First-principles data

We ran r²SCAN+rVV10 on a bilayer of GaSe-type In2SeTe (Se-In-In-Te from the bottom) sliding from AbbA BccB to AbbA CaaC stacking (sites lettered from the bottom, anions in capitals) (remark: not checked against measurements) and found that its magnitude of the electrostatic potential step across a lone GaSe-type In2SeTe layer on this lattice is 0.290 V, its Δ(V<sub>vac</sub>,top − V<sub>vac</sub>,bottom) is 16.9 mV, its switchable 2D polarization (half the absolute change in out-of-plane dipole moment per unit area) is 0.075 pC/m, its interlayer binding energy (in AbbA BccB stacking) is 14.74 meV/Å², its sliding barrier (out of AbbA BccB stacking) is 21.96 meV per unit cell and its sliding barrier per area (out of AbbA BccB stacking) is 1.470 meV/Å².